PBE+U predicts that Li₄Ti₅V₃O₁₆ (No. 8) has a lattice constant a of 10.34 Å, a lattice constant b of 5.942 Å, a lattice constant c of 9.619 Å and a β of the conventional cell of 90.00 °.

LDA gives TaSi₅C₆ (No. 156) a density of states within about 0.4 eV of the Fermi level of 0.190 states/eV per atom.

PET-OMat-S (machine-learned potential) gives NaLaSbI (P4/mmm) a shear modulus (Hill average) of 17.64 GPa, a Young's modulus (Hill average) of 45.35 GPa, an elastic constant C11 of 64.52 GPa, an elastic constant C12 of 37.64 GPa, an elastic constant C13 of 12.82 GPa and an elastic constant C33 of 64.35 GPa.

r²SCAN gives WTi₃Si₄ (No. 6) a density of states within about 0.2 eV of the Fermi level of 0.519 states/eV per atom.